Calculated properties

Ni$_{6}$In$_{2}$N (space group P4/mmm); r2SCAN; main component V$_{zz}$ of the EFG tensor at In: 0.65 ×10²¹ V/m²; In-site field-gradient asymmetry parameter: 0.00; absolute value of the nuclear quadrupole coupling constant of indium: 12.2 MHz; position of the highest-frequency peak in the indium NQR spectrum: 2.03 MHz; main component V$_{zz}$ of the EFG tensor at N: 1.42 ×10²¹ V/m²; N-site field-gradient asymmetry parameter: 0.00
Sr$_{3}$Au$_{4}$Ga$_{2}$ (space group C2/m); r2SCAN; main component V$_{zz}$ of the EFG tensor at Ga: 6.75 ×10²¹ V/m²; Ga-site field-gradient asymmetry parameter: 0.29; absolute value of the nuclear quadrupole coupling constant of gallium: 27.9 MHz; position of the highest-frequency peak in the gallium NQR spectrum: 14.1 MHz
Ga2GeTe (space group I-42d); r²SCAN+rVV10; main component V$_{zz}$ of the EFG tensor at Ga: -13.6 ×10²¹ V/m²; Ga-site field-gradient asymmetry parameter: 0.48; absolute value of the nuclear quadrupole coupling constant of gallium: 56.3 MHz; position of the highest-frequency peak in the gallium NQR spectrum: 29.2 MHz; main component V$_{zz}$ of the EFG tensor at Ge: -0.58 ×10²¹ V/m²; Ge-site field-gradient asymmetry parameter: 0.00
CdS$_{2}$O$_{3}$·2H$_{2}$O (space group P2$_{1}$/c); r²SCAN+rVV10; main component V$_{zz}$ of the EFG tensor at Cd: -5.22 ×10²¹ V/m²; Cd-site field-gradient asymmetry parameter: 0.17